Within r²SCAN, Ta2CuBe3 (R-3m, No. 166) is found to have a magnetization M of 0.1 μB per atom. Tl2PdF4 (I4/mmm, No. 139) was studied in r²SCAN, where its magnetization M equals 0.0 μB per atom. Within r2SCAN+rVV10, Bi2O2Se (bismuth oxyselenide) (C2/m, No. 12) is found to have a magnetization M of 0.0 μB per atom. Within r2SCAN+rVV10, BaHfF6 (barium hexafluorohafnate) (Cmme, No. 67) is found to have a magnetization M of 0.0 μB per atom. Zr3Ge2 (P4/mbm, No. 127) was studied in PBE, where its magnetization M equals 0.0 μB per atom. Ba2CoMoO6 (Fm-3m, No. 225) was studied in r²SCAN, where its magnetization M equals 0.0 μB per atom. TiZn (P4/mmm) was studied in r²SCAN, where its magnetization M equals 0.0 μB per atom. Within r²SCAN, Sc4RhCd (F-43m, No. 216) (remark: the magnetic order is undecided) is found to have a magnetization M of 0.1 μB per atom. Ba2Cr2N5 (R-3m) was studied in r²SCAN (remark: the magnetic order is undecided), where its magnetization M equals 0.1 μB per atom. Within HSE06, Zn3Hf4O9F4 (R3) is found to have a magnetization M of 0.0 μB per atom. YNb3O6 (Immm, No. 71) was studied in r²SCAN, where its magnetization M equals 0.0 μB per atom. Cs2Te3 (Fmmm) was studied in PBE, where its magnetization M equals 0.0 μB per atom. TcO(SO4)·H2O (C2, No. 5) was studied in r²SCAN, where its magnetization M equals 0.3 μB per atom. KMnO2 (Cmcm, No. 63) was studied in r2SCAN+rVV10, where its magnetization M equals 0.0 μB per atom. CdPtCl6 (R-3) was studied in r2SCAN+rVV10, where its magnetization M equals 0.0 μB per atom. Within r²SCAN, Y6Se9S2 (Pm, No. 6) is found to have a magnetization M of 0.0 μB per atom. Within r²SCAN, AgPt3O6 (Cmmm, No. 65) (remark: the magnetic order is undecided) is found to have a magnetization M of 0.1 μB per atom. K3Na2Mn2I9 (R3, No. 146) was studied in r²SCAN, where its magnetization M equals 0.6 μB per atom. LiNi2P2 (I4/mmm, No. 139) was studied in r²SCAN, where its magnetization M equals 0.0 μB per atom. Within r²SCAN, VIrSi (F-43m) is found to have a magnetization M of 0.0 μB per atom. LiFe2O2(PO4) (C222) was studied in r2SCAN+U, where its magnetization M equals 0.0 μB per atom. Within r²SCAN, Cs2YAlF6 (Fm-3m, No. 225) is found to have a magnetization M of 0.0 μB per atom. Within r²SCAN, Zr3Fe2H9 (P2/m, No. 10) is found to have a magnetization M of 0.0 μB per atom. Within r2SCAN+rVV10, Ca(OH)2·H2O (Pm, No. 6) is found to have a magnetization M of 0.0 μB per atom.